## Nb3O6Sc (#182)
r²SCAN results
magnetization M: 0.00 μB/atom

## Ag2Cs12S5 (#44)
GGA-PBE results
magnetization M: 0.00 μB/atom